First-principles data

We ran DFT-r2SCAN on an O atom (bonded to 2 Ga and 2 Zn; 3.79 Å from the defect) at an O vacancy holding one H (charge +1; as H on metal; the missing O was bonded to 1 In and 2 Zn; nearest metals Zn at 1.5 Å, Zn at 1.6 Å, In at 2.5 Å, Ga at 2.9 Å and Zn at 3.4 Å) in low-density a-InGaZnO₄ model with ρ = 5.53 g·cm⁻³ (remark: such values missed their lab check; a learned potential made the glass) and found that its ¹⁷O quadrupole coupling constant (C_Q) is -2.42 MHz and its electric field gradient asymmetry parameter is 0.73.